Calculated properties

Compound, Space group, System, Method, Remark, Energy of formation [eV]
Sn3Ge7Si2, C2, "neutral Ge-on-Si antisite, 36-atom cell, from the pure elements", SCAN, doubtful: it includes the strain energy of another functional's geometry, -0.2
Nb2Ru, I4/mmm, "neutral N in an interstitial position (N_i), 27-atom supercell, Ru-rich conditions", PBEsol, -, -1.5
Sr2RhZn, R3m, "neutral Zn vacancy, 28-atom cell, from the pure elements", PBEsol, -, 1.4
Ge2Si, Cm, "neutral Ge-on-Si antisite defect (GeSi) (site 1 of 4), 72-atom supercell, Ge-rich conditions", LDA, doubtful: it includes the strain energy of another functional's geometry, 0.0
Ba2SrReO6, C2/m, "neutral Ba vacancy, 30-atom cell, from the pure elements", SevenNet-0 (machine-learned potential), -, 2.9
Pt6ZnSb, Fm-3m, "neutral Zn vacancy (VZn), 32-atom supercell, elemental reference states", PBEsol, doubtful, 2.1
LaYZnAl, F-43m, "neutral Al-on-Y antisite defect (AlY), 32-atom supercell, elemental reference states", BLYP, doubtful: it includes the strain energy of another functional's geometry, 0.4
SbSBr, Pnma, "neutral Sb-on-S antisite defect (SbS), 24-atom supercell, elemental reference states", HSE06+D3(BJ), doubtful: it includes the strain energy of another functional's geometry, 2.2
InAl7N8, Cm, "neutral interstitial N (N_i), 32-atom supercell, elemental reference states", r2SCAN+D3(BJ)-ATM, -, 4.0
Pt4Pd4Bi, I4/mmm, "neutral Bi-on-Pd antisite defect (BiPd), 27-atom supercell, elemental reference states", HSE06, doubtful: it includes the strain energy of another functional's geometry, 0.1
Ga2Al2AsSb3, Pm, "neutral Ga vacancy (site 2 of 4), 32-atom cell, from the pure elements", r2SCAN+SOC, doubtful: it includes the strain energy of another functional's geometry, 2.5
W3MoSi8, P4/mmm, "neutral W vacancy (VW) (site 1 of 2), 48-atom supercell, elemental reference states", HSE06, doubtful: it includes the strain energy of another functional's geometry, 4.1
Y6RuI10, P-1, "neutral interstitial I (I_i), 34-atom supercell, elemental reference states", HSE06, "doubtful: the cells may be in different spin or electronic states, so their differences needn't come from the stated change", -0.6
Y2ScGa2, P4/mbm, "neutral Ga vacancy (VGa), 30-atom supercell, elemental reference states", r2SCAN-L, doubtful: it includes the strain energy of another functional's geometry, 2.2
SrY3Zn4, P4/mmm, "neutral H in an interstitial position (H_i), 32-atom supercell, elemental reference states", PBEsol, -, -0.4
YInI6, -, "neutral Y-on-In antisite defect (YIn) in a sheet, 32-atom supercell, elemental reference states", SevenNet-l3i5 (machine-learned potential), -, -3.8